Calculated properties

Compound & Space group & Functional & Remark & Result \\
\hline
Al$_{12}$AuMg$_{16}$ & Cm & r2SCAN & - & states at the Fermi level per eV per atom of its element (Au 5d) 0.068; states at the Fermi level per eV per atom of its element (Al 3p) 0.33 \\
C12H10N2O & Pc & r²SCAN+rVV10 & - & distance to the next valence band 0.00 eV \\
BiInZr$_{6}$ & Amm2 & r2SCAN & - & resistivity times mean free path along worst axis 29.9 ×10⁻¹⁶ Ω m² \\
Al$_{3}$FeSc$_{3}$Sn$_{2}$ & P$\bar{6}$2m & r2SCAN & - & states at the Fermi level 0.11 per eV per atom \\
Cu2Zn & I41/amd & r2SCAN & - & plasma frequency 8.80 eV; rms Fermi velocity 11.5 ×10⁵ m/s; resistivity times mean free path 7.47 ×10⁻¹⁶ Ω m²; lowest plasma frequency 8.52 eV; highest plasma frequency 8.93 eV; resistivity times mean free path along best axis 7.36 ×10⁻¹⁶ Ω m² \\
C$_{10}$H$_{12}$Cl$_{6}$FeO$_{8}$Ru$_{2}$ & P2$_{1}$/c & r²SCAN+U+rVV10 & - & nearest neighbours (Ru–Cl) 2.43 Å \\
AlRu$_{2}$Y$_{2}$ & Immm & r2SCAN & metallic, and in good metals electrons carry most of the heat & bulk over shear modulus 3.37; longitudinal sound speed 4.85 km/s; transverse sound speed 2.24 km/s; mean sound speed 2.52 km/s; Debye temperature 276 K; minimum lattice thermal conductivity 0.70 W/(m K) \\
NH4Au(SCN)2 & C2/c & r²SCAN+rVV10 & - & calculated least direct gap with spin-orbit coupling 2.72 eV \\
H$_{3}$Li$_{3}$N$_{2}$ & Pm & r²SCAN shifted to the HSE06 gap & - & onset of direct absorption at 1 per μm 3.48 eV; calculated onset above band gap 0.18 eV; onset of direct absorption at 10 per μm 5.04 eV; direct absorption at 589 nm 0.00 per μm; efficiency of an ideal solar cell 0.5 μm thick by direct absorption 1.2 % \\
La2Ag5Zn12 & R-3m & r2SCAN & - & electrons per atom (filled shells, Zn 3d) 10; band centre from the Fermi level (filled shells, Zn 3d) -7.50 eV \\
Al$_{3}$CoSi$_{2}$Zr$_{3}$ & P$\bar{6}$2m & r2SCAN & - & mean Bader charge (Zr) 1.38 e; mean Bader charge (Co) -3.21 e; mean Bader charge (Al) 1.31 e; mean Bader charge (Si) -2.43 e \\
MnNa$_{2}$Rh$_{2}$S$_{6}$ & C2/m & r2SCAN & - & energy above hull 5 meV/atom; cohesive energy 4.00 eV/atom; density 3.96 g/cm³ \\
Ge$_{3}$La$_{2}$LiPt$_{4}$ & P$\bar{4}$m2 & r2SCAN & - & electrons per atom (filled shells, La 5d) 2.1; band centre from the Fermi level (filled shells, La 5d) -2.73 eV; electrons per atom (filled shells, La 4f) 0.2; band centre from the Fermi level (filled shells, La 4f) -2.16 eV; electrons per atom (filled shells, Pt 5d) 9.0; band centre from the Fermi level (filled shells, Pt 5d) -3.63 eV \\
Zr2Fe21B6 & Fm-3m & r2SCAN & - & mean Bader charge (Zr) 1.47 e; mean Bader charge (Fe) 0.13 e; mean Bader charge (B) -0.93 e \\
C8H14N2O9Sr & C2/c & r²SCAN+rVV10 & - & calculated least direct gap slope with log volume -1.46 eV; hydrostatic bulk modulus 25.2 GPa \\
lithium tetrafluoroborate & P3$_{1}$21 & r2SCAN & - & electron density of states mass 0.72 m_e; effective density of conduction states at 300 K 1.5e+19 per cm³; distance to the next conduction band 0.87 eV; hole density of states mass 40 m_e; effective density of valence states at 300 K 6.3e+21 per cm³; distance to the next valence band 0.00 eV \\
IrNiTi$_{2}$ & Fmmm & r2SCAN & - & permittivity at 633 nm (ε1) 6.7; permittivity at 633 nm (ε2) 16 \\
CuIr$_{2}$Y$_{2}$ & Immm & r2SCAN & - & unscreened plasma energy of free electrons 3.96 eV; least unscreened plasma energy over polarisations 3.77 eV; lowest plasmon 13.15 eV; sunlight absorbed by an opaque piece 46 %; daylight through a 10 nm film 29 %; width of hyperbolic range 0.00 eV \\
Li$_{12}$Mo$_{5}$O$_{17}$ & P$\bar{1}$ & HSE06 & - & sizes of the largest moments within atomic spheres (Mo) 0.93 μB \\
MgRuSnZr & F$\bar{4}$3m & r2SCAN & - & volume 18 Å³/atom \\
Cu$_{3}$RhSn$_{4}$Sr$_{2}$ & P$\bar{4}$m2 & r2SCAN & - & volume 22 Å³/atom \\
CdZnTeSe & R3m & r²SCAN with spin–orbit coupling & - & valence split off energy 0.67 eV; valence spin splitting 0.00 meV; conduction spin splitting 0.00 meV; conduction spin splitting coefficient α 0.06 eV Å \\
Li3Pd2Ga3 & R3m & r2SCAN & - & mean Bader charge (Li) 0.85 e; mean Bader charge (Pd) -1.21 e; mean Bader charge (Ga) -0.04 e \\
AuMnPSr & P4/nmm & r2SCAN & - & log moment slope with log volume 0.53; hydrostatic bulk modulus 57.4 GPa \\